{"compound": "ordered In0.25Ga0.75Sb", "space_group": "P-4m2", "method": "PBEsol+D3(BJ)", "frequency of the lowest Γ-point optical mode (negative values denote imaginary frequencies) [cm⁻¹]": 33.85}
{"compound": "ordered GaP0.8Sb0.2", "space_group": "Imm2", "method": "HSE06", "frequency of the lowest Γ-point optical mode (negative values denote imaginary frequencies) [cm⁻¹]": 64.42}
{"compound": "In6NP4As", "space_group": "R3", "method": "WC", "remark": "doubtful: it includes the strain energy of another functional's geometry", "heat of formation [eV per atom]": -0.12}
{"compound": "NiTiGe", "space_group": "Pnma", "method": "r2SCAN", "volume per atom [Å³/atom]": 13.7}
{"compound": "BAl4SbAs4", "space_group": "Imm2", "system": "at 6 GPa", "method": "PBEsol", "remark": "without LO-TO splitting", "highest phonon wavenumber at q = 0 (without LO–TO splitting) [cm⁻¹]": 625}
{"compound": "FePt2Cd", "space_group": "P4/mmm", "method": "WC", "electronic DOS in a window of about ±0.2 eV centered on the Fermi energy [states/eV per atom]": 0.647, "average vF [10⁵ m/s]": 4.394, "spin polarization near EF [%]": -63.09, "maximum atom-resolved spin moment [μB]": 3.103}
{"compound": "NbNa3S2Se2", "space_group": "Fmm2", "method": "PBEsol", "transverse elastic wave velocity in the polycrystal [km s⁻¹]": 1.583, "ΘD (elastic) [K]": 184.0}
{"compound": "Zr3S2Se4", "space_group": "P-3m1", "system": "(0001) biaxial strain, ε = +2%", "method": "r²SCAN+rVV10", "volume per atom [Å³/atom]": 25.4}